DFT results

Within r²SCAN, Be1 Se1 (space group F-43m, No. 216) (tensile axis ∥ [100], all other σ_ij = 0) (remark: past the first instability in r2SCAN) is found to have a d(Be–Se) of the most stretched bond at tensile strain ε = 30% of 2.431 Å, a d(Be–Se) of the most stretched bond at tensile strain ε = 32.5% of 2.453 Å, a d(Be–Se) of the most stretched bond at tensile strain ε = 35% of 2.476 Å, a d(Be–Se) of the most stretched bond at tensile strain ε = 37.5% of 2.500 Å, a d(Be–Se) of the most stretched bond at tensile strain ε = 40% of 2.525 Å and a d(Be–Se) of the most stretched bond at tensile strain ε = 42.5% of 2.550 Å.